DFT results

At the PET-OMat-S (machine-learned potential) level, a sheet of Pt4S4TeSe3 (remark: doubtful: the cell and its end members may not have kept one structure) shows an enthalpy of mixing from the two-dimensional end members PtSSe and PtSTe of the same structure type of -1.285 meV atom⁻¹.